DFT results

crystal	symmetry	functional	mean atomic volume [A^3/atom]
Zn₂Ga₃Al₂	Immm, no. 71	r²SCAN	17.2